Simulation summary

compound; symmetry; system; functional; remark; result
Ru3Pt intermetallic; P6_3/mmc; silver-on-ruthenium substitution, 1 out of 18; r2SCAN+SOC; -; density of electronic states g(E) within roughly 0.4 eV on either side of the Fermi level 1.071 states/eV per atom
Sc2PdCu intermetallic; Fm-3m; neutral copper monovacancy, 32-atom supercell; rVV10+U; -; density of electronic states g(E) within roughly 0.4 eV on either side of the Fermi level 0.868 states/eV per atom
Ti5Ru4Pd intermetallic; P4/mmm; -; r2SCAN+SOC; -; density of electronic states g(E) within roughly 0.4 eV on either side of the Fermi level 0.598 states/eV per atom
MgLa2Sn8 intermetallic; P4/mmm; neutral tin monovacancy (site 2 of 3), 33-atom supercell; DFT (PBEsol); -; density of electronic states g(E) within roughly 0.4 eV on either side of the Fermi level 0.557 states/eV per atom
BaAgCdGe2; F222; -; r2SCAN meta-GGA; -; density of electronic states g(E) within roughly 0.4 eV on either side of the Fermi level 0.263 states/eV per atom
Ir2PtNiAl4; P4mm; -; DFT (PBEsol); -; density of electronic states g(E) within roughly 0.4 eV on either side of the Fermi level 0.291 states/eV per atom
W7Mo; Im-3m; neutral W vacancy (next to 2 Mo and 6 W), 32-atom cell; BEEF-vdW; -; density of electronic states g(E) within roughly 0.4 eV on either side of the Fermi level 0.498 states/eV per atom
WHfSi2C4; P3m1; gallium-on-silicon substitution (site 1 of 2), 1 out of 8; r2SCAN meta-GGA; -; density of electronic states g(E) within roughly 0.4 eV on either side of the Fermi level 0.315 states/eV per atom
NbMoCuAl3 intermetallic; P6_3mc; -; DFT-LDA; -; density of electronic states g(E) within roughly 0.4 eV on either side of the Fermi level 0.380 states/eV per atom
Pt3TiSSe7; Cm; indium-on-platinum substitution (site 3 of 3), 1 out of 6; rVV10; doubtful: it relaxed to a cell whose proportions differ from the given one's by over 8%; density of electronic states g(E) within roughly 0.4 eV on either side of the Fermi level 0.259 states/eV per atom
yttrium gold silicide (YAuSi); P31m; -; HSE06 hybrid DFT; -; density of electronic states g(E) within roughly 0.4 eV on either side of the Fermi level 0.134 states/eV per atom
Bi2Te3-type indium(III) telluride; -; -; DFT-LDA; -; density of electronic states g(E) within roughly 0.4 eV on either side of the Fermi level 0.397 states/eV per atom
sodium cadmium oxide (NaCd7O8); Fmmm; short dopant–dopant distance; DFT (PBEsol); -; "density of electronic states g(E) within roughly 0.4 eV on either side of the Fermi level 0.532 states/eV per atom; pair binding energy (negative = bound) 0.096 eV"
yttrium copper oxide (Y3CuO); Cmcm; -; HSEsol; -; density of electronic states g(E) within roughly 0.4 eV on either side of the Fermi level 0.615 states/eV per atom
magnesium ruthenium rhodium silicide (MgRuRhSi); F-43m; -; HSE06 hybrid DFT; -; density of electronic states g(E) within roughly 0.4 eV on either side of the Fermi level 0.223 states/eV per atom
manganese cobalt silicide (Mn5Co6Si); Immm; -; DFT (PBEsol); -; "density of electronic states g(E) within roughly 0.4 eV on either side of the Fermi level 0.650 states/eV per atom; electron spin polarization in an energy window around EF 74.76 %; modulus of rigidity (Hill average) 121.7 GPa; modulus of elasticity (Hill average) 310.3 GPa; max. atomic spin moment ms 2.787 Bohr magnetons; νH 0.275"